Calculated properties

Formula & Case & Theory & Remark & Mean initial-state O 1s binding-energy shift (relative to the same atoms without the defect) [eV] \\
\hline
InGaZnO$_{4}$ quenched into the amorphous state at 270 K ps⁻¹ & 13 O atoms (those within 4 Å of the defect) at an O vacancy (charge +2; the missing O was bonded to 1 In, 1 Ga and 1 Zn; nearest metals Zn at 2.1 Å, In at 2.5 Å, Ga at 3.0 Å, Ga at 3.1 Å and Ga at 3.5 Å) & DFT (r2SCAN) & not checked against measurements; a learned potential made the glass; without the cell's charged background, about 0.2 eV higher per unit of positive charge & 0.29 \\